Calculated properties

Formula; Symmetry; Method; Calculated band gap [eV]
TiCr₂Se₆; C2/m; HSE06 hybrid DFT; 0.00
V₃Rb₃O₈; P-3m1; HSE06 hybrid DFT; 2.84
Li3Fe2Cl8; C2/m; r²SCAN+U; 0.00
K2Mn3Br8; C2/m; HSE06 hybrid DFT; 4.54